DFT results

- hexagonal Ga1 Hf3 (space group P63/mmc): r2SCAN meta-GGA net magnetic moment 0.00 μB per atom
- orthorhombic Ca2 H3 O6 Sb1 (space group Pmn21): r2SCAN meta-GGA volume 10.7 Å³ per atom
- tetragonal Ba2 F4 Nb1 O2 (space group I4/mmm): r2SCAN+rVV10 (remark: the magnetic order is undecided) largest atomic moment 0.48 μB, magnetisation 0.08 T, size of the spin polarisation at Fermi level 72 %, lead of parallel spins over the best other order 0.0 meV per magnetic atom
- cubic Mo1 Zn2 (space group Fd-3m), element: Zn: PBEsol, harmonic root-mean-square displacement of Zn along one axis at 298 K by PBEsol 0.071 Å
- CaGaAlO4 (space group P1): a calculation of effective masses (r2SCAN on HSE06's structure, without spin-orbit coupling) mean hole mass 9.98 mₑ, density-of-states mass of the electrons 0.43 mₑ, electron mass in the lightest direction 0.41 mₑ, electron mass in the heaviest direction 0.46 mₑ, electrons' distance to the next band at their edge 2.35 eV, density-of-states mass of the holes 13.28 mₑ
- orthorhombic barium aluminum sulfide (space group Cccm): r2SCAN meta-GGA theoretical band gap 4.16 eV [experiment: BaAl2S4 (cubic, Pa-3): band gap 4.1 eV]
- orthorhombic lithium aluminum ditelluride (space group Pmc21): r2SCAN+D4 formation energy -0.82 eV per atom
- gamma′-GaSe (space group R-3m): HSE06 hybrid DFT theoretical least direct gap 1.71 eV [experiment: GaSe (mixed γ-ε): smallest direct gap 2.13 eV (single crystal, 1.5 K, at zone centre, mixed γ-ε stacking, exciton series fit)]
- LiScPd3 (space group Cmmm): r2SCAN meta-GGA theoretical band gap 0.00 eV
- tetragonal As2 Ba1 Cu1 Zn1 (space group I-4m2): DFT (PBEsol) phonon-limited resistivity at 300 K along the best direction 40.39 μΩ cm, ratio of the highest to the lowest resistivity by direction 1.18, phonon-limited resistivity at 77 K by Ziman's formula 8.87 μΩ cm, rise of the phonon-limited resistivity with temperature at 300 K 0.34 % per K, Drude lifetime of the electrons at 300 K 7.8 fs, plasma energy in PBEsol 3.84 eV
- orthorhombic Cd1 N2 (space group Pnnm), spin-unpolarized: r2SCAN+rVV10 volume 12.6 Å³ per atom
- caesium silver bismuth chloride double perovskite: an optimally tuned hybrid with spin-orbit coupling theoretical band gap 3.46 eV [experiment: band gap 2.77 eV (elpasolite (double perovskite), powder, indirect)]